First-principles data

B at the Σ9 (221)[1-10] symmetric tilt grain boundary in fcc Ir (most stable site, one solute atom per 0.89 nm²) was studied in r²SCAN, where its shortest B-Ir distance from the solute equals 2.09 Å, its atoms-in-molecules (AIM) charge of the B solute atom equals 0.34 e and its boron solute atomic volume from Voronoi analysis equals 10.7 Å³.

Within r²SCAN, B at the coincidence interface of Ir(111) with Ta-terminated WC-type TaN(0001) (most stable site, one solute atom per 1.02 nm², matched at 16:13 surface cells, rotated by 13.9°, TaN strained by 2.7% and 2.7%) (remark: an idealized interface, with no sites tried inside the TaN) is found to have a shortest B-Ir distance from the solute of 2.04 Å, a shortest B-Ta distance from the solute of 2.26 Å, an atoms-in-molecules (AIM) charge of the B solute atom of -0.44 e and a boron solute atomic volume from Voronoi analysis of 10.6 Å³.